With r2SCAN, we obtain for AmCo2 (I41/amd) a net magnetic moment of 1.37 μB/atom.
Calculations on MnCoGa (I-4m2) with r2SCAN yield a net magnetic moment of 0.00 μB/atom.
With r2SCAN, we obtain for Cu4MgO3 (P2_1/m) a net magnetic moment of 0.00 μB/atom.
Calculations on MnS (P-3m1) with r2SCAN+rVV10 yield a net magnetic moment of 0.00 μB/atom.
With r2SCAN+rVV10, we obtain for GeWTe3 (C2/m) a net magnetic moment of 0.00 μB/atom.
With r2SCAN, we obtain for Li3WO5H (P-1) a net magnetic moment of 0.00 μB/atom.
Calculations on LaMgNiN2 (Pmmn) with r2SCAN (remark: the magnetic order is undecided) yield a net magnetic moment of 0.20 μB/atom.
Calculations on Cu2HgBeO5 (P2) with r2SCAN+rVV10 yield a net magnetic moment of 0.00 μB/atom.
Calculations on TiMn2C (I4/mmm) with r2SCAN yield a net magnetic moment of 0.00 μB/atom.
Calculations on CuRu2OI6 (C2/m) with r2SCAN+rVV10 (remark: the magnetic order is undecided) yield a net magnetic moment of 0.07 μB/atom.
With r2SCAN, we obtain for TiGa2Sn2 (C2/m) a net magnetic moment of 0.00 μB/atom.
Calculations on ZnFeInO4 (P4122) with r2SCAN+U yield a net magnetic moment of 0.00 μB/atom.